Simulation summary

Calculations on cubic PbTe (111) covered by phase III KNO3 (11-20), fit 2 with r²SCAN+rVV10 with HSE06 band edges yield a valence-band edge of KNO3 above that of PbTe of -3.81 eV and a conduction-band edge of KNO3 above that of PbTe of 0.857 eV.